Computed values

According to ωB97M-V//ωB97X-D3(BJ), gaseous CF2C(O)OH (remark: not checked against measurements) has an adiabatic ionization energy of 8.87 eV.